formula, case, theory, e²qQ/h of ²⁷Al [MHz], spin-up minus spin-down electron count in the atom's Voronoi cell [electrons]
w-aluminum nitride, "Hf–Zr complex (Hf_Al–Zr_Al), charge +1, spin 1/2, about C1 symmetry, nucleus: Al with 4 N at 1.86 to 1.90 Å, 3.15 Å from the atom with the most spin", r2SCAN on HSE06 geometries, -3.90, 0.004